DFT results

SiClI<sub>3</sub>* → SiI<sub>3</sub>* + Cl* on the Si-terminated CoSi<sub>2</sub>(111) surface was studied in harmonic transition-state theory on r2SCAN+rVV10//rev-vdW-DF2 (remark: the same calculation in rev-vdW-DF2 missed its lab check on barriers), where its log10 of the forward rate coefficient in s⁻¹ at 200 °C equals 2.4, its log10 of the forward rate coefficient in s⁻¹ at 300 °C equals 4.3, its log10 of the forward rate coefficient in s⁻¹ at 400 °C equals 5.7, its log10 of the reverse reaction rate per site in s⁻¹ at unit coverages and 300 °C equals -6.8 and its log10 of the reaction probability per gas-surface collision at 300 °C equals -7.5. the reaction Ni(CH3N(CH3)CH2C(CH3)O)* → Ni* + CH3N(CH3)CH2C(CH3)O* on Al/Ni-terminated NiAl(110) was studied in harmonic transition-state theory on r2SCAN+rVV10//rev-vdW-DF2 (remark: the same calculation in rev-vdW-DF2 missed its lab check on barriers), where its log10 of the forward rate coefficient in s⁻¹ at 200 °C equals 0.2, its log10 of the forward rate coefficient in s⁻¹ at 300 °C equals 2.2, its log10 of the forward rate coefficient in s⁻¹ at 400 °C equals 3.6 and its log10 of the reverse reaction rate per site in s⁻¹ at unit coverages and 300 °C equals 7.1. the reaction Cu(P(CH3)3)(Cp)* + O* → Cu(cyclo[CCHCHCHCH])(P(CH3)3)* + OH* on Cu(111) was studied in harmonic transition-state theory on RPBE//rev-vdW-DF2 (remark: a lower minimum lies just before the saddle), where its lg(k<sub>f</sub>/s⁻¹) at 200 °C, site-normalised, unit coverages equals 7.9, its lg(k<sub>f</sub>/s⁻¹) at 300 °C, site-normalised, unit coverages equals 8.8 and its lg(k<sub>f</sub>/s⁻¹) at 400 °C, site-normalised, unit coverages equals 9.4. SiClI* → SiI* + Cl* on the Si-terminated NiSi<sub>2</sub>(111) surface was studied in harmonic transition-state theory on r2SCAN+rVV10//rev-vdW-DF2 (remark: the same calculation in rev-vdW-DF2 missed its lab check on barriers), where its log10 of the forward rate coefficient in s⁻¹ at 200 °C equals 10.2, its log10 of the forward rate coefficient in s⁻¹ at 300 °C equals 10.6, its log10 of the forward rate coefficient in s⁻¹ at 400 °C equals 10.9 and its log10 of the reverse reaction rate per site in s⁻¹ at unit coverages and 300 °C equals 6.6. CHCHCHCHC(a) → CCHCHCHC(a) + H(a) on the Ru(10-11) facet was studied in harmonic transition-state theory on optB88-vdW//rev-vdW-DF2 (remark: the same calculation in rev-vdW-DF2 missed its lab check on barriers), where its log10 of the forward rate coefficient in s⁻¹ at 200 °C equals 10.3, its log10 of the forward rate coefficient in s⁻¹ at 300 °C equals 10.9, its log10 of the forward rate coefficient in s⁻¹ at 400 °C equals 11.3 and its log10 of the reverse reaction rate per site in s⁻¹ at unit coverages and 300 °C equals 7.4. the elementary step SiBrI<sub>3</sub>* + * → SiI<sub>3</sub>* + Br* on tetragonal MoSi<sub>2</sub>(112) with Si termination was studied in harmonic transition-state theory on optB88-vdW//rev-vdW-DF2 (remark: the same calculation in rev-vdW-DF2 missed its lab check on barriers), where its log10 of the forward rate coefficient in s⁻¹ at 200 °C equals 10.7, its log10 of the forward rate coefficient in s⁻¹ at 300 °C equals 11.1, its log10 of the forward rate coefficient in s⁻¹ at 400 °C equals 11.4, its log10 of the reverse reaction rate per site in s⁻¹ at unit coverages and 300 °C equals -2.9 and its log10 of the reaction probability per gas-surface collision at 300 °C equals 0.0. Within harmonic transition-state theory on optB88-vdW//rev-vdW-DF2, SiF<sub>2</sub>N(CH<sub>3</sub>)<sub>2</sub>* → N(CH<sub>3</sub>)<sub>2</sub>* + SiF<sub>2</sub>* on the Si-terminated C49-TiSi<sub>2</sub>(021) surface (a < c < b) (remark: the same calculation in rev-vdW-DF2 missed its lab check on barriers) is found to have a log10 of the forward rate coefficient in s⁻¹ at 200 °C of 6.4, a log10 of the forward rate coefficient in s⁻¹ at 300 °C of 7.7, a log10 of the forward rate coefficient in s⁻¹ at 400 °C of 8.7 and a log10 of the reverse reaction rate per site in s⁻¹ at unit coverages and 300 °C of 5.9. the reaction Al(CH3CH(CH2)CH3)F* → AlF* + CH3CH(CH2)CH3* on Al-terminated γ-TiAl(110) was studied in harmonic transition-state theory on r2SCAN+rVV10//rev-vdW-DF2 (remark: the same calculation in rev-vdW-DF2 missed its lab check on barriers; the slab's lower magnetic state isn't used), where its log10 of the forward rate coefficient in s⁻¹ at 200 °C equals 6.7, its log10 of the forward rate coefficient in s⁻¹ at 300 °C equals 7.8, its log10 of the forward rate coefficient in s⁻¹ at 400 °C equals 8.5 and its log10 of the reverse reaction rate per site in s⁻¹ at unit coverages and 300 °C equals 12.8.